O6Os2Pb (No. 162); DFT-r2SCAN; D_calc 9.04 g/cc; energy relative to competing phases 22 meV per atom; crystal binding energy relative to isolated atoms 5.18 eV atom⁻¹
Cl6Cs2CuFe (No. 139); DFT-r2SCAN; D_calc 3.85 g/cc; crystal binding energy relative to isolated atoms 3.30 eV atom⁻¹
INZn2 (No. 62); DFT-PBE; D_calc 5.53 g/cc; energy relative to competing phases 11 meV per atom; crystal binding energy relative to isolated atoms 2.42 eV atom⁻¹
B2FeHfO6 (No. 2); r2SCAN+U; D_calc 5.81 g/cc
CsPRb2 (No. 63); r2SCAN+rVV10; D_calc 3.86 g/cc; crystal binding energy relative to isolated atoms 1.82 eV atom⁻¹
Cu2Mg2SiZn (No. 12); DFT-r2SCAN; D_calc 5.12 g/cc; energy relative to competing phases 45 meV per atom; crystal binding energy relative to isolated atoms 3.06 eV atom⁻¹; electronic density of states at the Fermi level N(EF) 0.22 per eV per atom
FeGa2Ir3 (No. 164); DFT-PBE; D_calc 15.20 g/cc; energy relative to competing phases 23 meV per atom; crystal binding energy relative to isolated atoms 5.62 eV atom⁻¹; electronic density of states at the Fermi level N(EF) 0.53 per eV per atom
Br2OSe (No. 4); r2SCAN+D4; D_calc 3.71 g/cc; energy relative to competing phases 29 meV per atom [experimental value: density 3.5 g/cm³ (monoclinic)]
BaS3Ta (No. 194); r2SCAN+rVV10; D_calc 5.93 g/cc; crystal binding energy relative to isolated atoms 5.74 eV atom⁻¹; electronic density of states at the Fermi level N(EF) 0.22 per eV per atom [experimental value: density 5.8 g/cm³ (hexagonal, BaVS3 type)]
MgWOs2 (Fm-3m); DFT-r2SCAN; D_calc 16.57 g/cc; crystal binding energy relative to isolated atoms 6.53 eV atom⁻¹; electronic density of states at the Fermi level N(EF) 0.131 per eV per atom
GePtU (No. 62); DFT-r2SCAN; D_calc 13.94 g/cc; energy relative to competing phases -99 meV per atom; crystal binding energy relative to isolated atoms 5.87 eV atom⁻¹; electronic density of states at the Fermi level N(EF) 0.56 per eV per atom
FeLi2S2 (No. 11); DFT-r2SCAN; D_calc 2.71 g/cc; energy relative to competing phases 23 meV per atom; crystal binding energy relative to isolated atoms 3.85 eV atom⁻¹